Computed values

At the HSEsol level, Mg8Cd8Zn15SiTe32 in P-4 shows an atomic volume of 31 Å^3/atom. According to r2SCAN+rVV10, Ce2TeI2 in R-3m has a formation energy of -1.6 eV atom⁻¹. According to r2SCAN, SmTiO3 in Pnma has a formation energy of -3.5 eV atom⁻¹. At the G0W0@r2SCAN, with the vacuum from r2SCAN level, the CaLu3BiSi3O13(0001) surface in P-3 shows a G₀W₀ ionisation potential (IP) of 7.30 eV and a G0W0 electron affinity of 1.00 eV. At the r2SCAN+U level, Ba2ZnNiO5 in P-62m shows a density of 5.98 g/cc and an E_hull (compound itself excluded from the hull) of 66 meV/atom. At the r2SCAN level, CaZr35 in P-6m2 shows a net spin moment of 0.0 μB per atom. At the HSE06 level, SrSn3Nb8O24 in P1 shows a calculated bandgap of 2.7 eV. At the r2SCAN level, the BeSi3As2(116) surface in P-4m2 shows a specific surface energy of 1.2 J/m². At the HSE06 level, YMg3(AsO4)(SO4)3 in P-4m2 shows a calculated bandgap of 6.8 eV. At the r2SCAN level, the PdAg7(111) surface in Fm-3m shows a r²SCAN adsorption energy E_ads of molecularly adsorbed H2 of -0.24 eV. At the r2SCAN level, Ca5Au2Pb4 in Pbam shows a density of 7.87 g/cc, an E_hull (compound itself excluded from the hull) of 5 meV/atom, a crystal binding energy relative to isolated atoms of 3.30 eV atom⁻¹ and a density of states at the Fermi level of 0.46 per eV per atom. According to r2SCAN, the α-titanium silicon carbide(10-12) surface has a specific surface energy of 2.4 J/m². At the BEEF-vdW against the same mixture relaxed again level, W6Re2PtC7 in P-6m2 (compare: mixture) shows an E(compound) − E(competing-phase mixture) in BEEF-vdW of 59 meV/atom. At the r2SCAN+U level, LaBi8Fe7(BO3)16 in R-3 shows a density of 5.85 g/cc. At the r2SCAN+rVV10 level, Ba8Ga3 in C2/m shows a formation energy of -0.3 eV atom⁻¹. According to r2SCAN+rVV10, Sr3TaF11 in Cmce has a density of 5.19 g/cc, an E_hull (compound itself excluded from the hull) of 30 meV/atom and a crystal binding energy relative to isolated atoms of 5.57 eV atom⁻¹.